DFT results

Formula; Symmetry; System; Method; Remark; Result
Mn₂OSe; I4̄2d, No. 122; -; PBEsol; not the ground state; "Voigt–Reuss–Hill shear modulus 16.58 GPa; E_VRH 45.03 GPa; elastic modulus C11 62.13 GPa; elastic modulus C12 44.87 GPa; elastic modulus C13 48.94 GPa; elastic modulus C33 70.39 GPa"
Ba3In2As3P; C2; -; PET-OMat-S (machine-learned potential); -; lowest zone-center optical phonon frequency (negative if imaginary) 38.23 cm⁻¹
InGa₄Al₂P₇; R3m, No. 160; -; r2SCAN; -; calculated bandgap energy 1.6 eV
Zr2SnN; R3m; on the lattice of Ti2SnN; PBEsol; -; ρλ figure of merit for basal-plane transport 9.519 10⁻¹⁶ Ω m²
Hf₂MoCN₂; Imm2, No. 44; -; PBEsol+DMFT; -; "max. long-lived d moment (PM state) 0.215 μB; maximum short-time (τ = 0) d-shell moment 1.723 μB; quasi-particle mass in units of the bare band mass 1.166"
WPd2; Immm; +1% biaxial strain in the (001) plane; PBEsol; -; lowest zone-center optical phonon frequency (negative if imaginary) 115.3 cm⁻¹
titanite-type CaGe₂O₅; C2/c, No. 15; +2% (001) biaxial strain; r2SCAN; without LO-TO splitting; maximum zone-center phonon frequency (no LO-TO splitting) 859 cm⁻¹
BaTiNb₂O₈; P3̄m1, No. 164; uniaxial strain ε = -1.5% along [112̄0]; r2SCAN; -; average lateral strain 0.525 %